DFT results

compound & symmetry & system & theory & remark & theoretical band gap [eV] & observed \\
\hline
tetragonal NiCoS$_2$ & P$\bar{4}$m2 & - & rVV10 & not the ground state & 0.0 & - \\
trigonal Al$_6$As$_5$N & P31m & - & hybrid DFT (HSE06) & - & 1.6 & - \\
trigonal Zr$_2$PtS$_2$Se$_4$ & P3m1 & - & r2SCAN+rVV10 & - & 0.4 & - \\
cubic HgTe & F$\bar{4}$3m & at 8 GPa & HISS & - & 0.7 & HgTe (F-43m) at ambient pressure: band gap = 0.0 eV (300 K) \\